First-principles data

## vacant O site with 2 of the surrounding O atoms replaced by 2 N near the SiO₂/InGaZnO₄ interface (both amorphous, model 2), 0.5 Å into the amorphous InGaZnO4 from interface 2
r2SCAN results
remark: one site in one model; the glass itself may hold the carrier; involves a charge at which two N have bonded as N2 or its anion; the defect moves or rebonds away from this site; includes a wider rearrangement of the stack; an unsure charge correction; the same calculation in HSE06 missed its lab check
transition level above valence band of amorphous InGaZnO4 (+5/0): 0.88 eV

## a-In-Ga-O (cation ratio In:Ga = 1:2), O atom (bonded to 1 In and 3 Ga; to 3 Ga without the defect; 3.55 Å from the defect) at an O vacancy (charge 0; the missing O was bonded to 1 In and 2 Ga; nearest metals Ga at 1.7 Å, In at 1.8 Å, Ga at 2.4 Å, Ga at 3.4 Å and Ga at 3.4 Å)
r2SCAN results
remark: such values missed their lab check; a learned potential made the glass; it may ionize in a larger cell
quadrupole coupling C_Q of ¹⁷O: 2.19 MHz
field-gradient asymmetry η: 0.18

## α-cristobalite SiO₂(101) slab bearing 4.9 single silanols (≡Si-OH) per square nanometer of surface, band of the O-H stretch of weakly hydrogen-bonded OH bonded to Si (the lower in wavenumber of 2 such; 3 modes per cell) at the reacting site before the step O-H* + Hf(OiPr)4 → O-Hf(OiPr)3* + iPrOH, 1.6 nm² cell
PBEsol results
remark: such values missed their lab check in r2SCAN+rVV10
harmonic wavenumber (intensity-weighted mean): 3490 cm-1

## 2H-MoS2 in P63/mmc, Cl on S's site, net spin 0 μB at charge +1 and 1 μB at charge 0
HISS results
remark: such values missed their lab check
vertical emission energy if radiative (electron capture at charge +1): 0.44 eV
vertical photoionization energy (electron release from charge 0): 0.89 eV
vertical emission energy if radiative (hole capture at charge 0): 0.43 eV
vertical photoionization energy (hole release from charge +1): 0.89 eV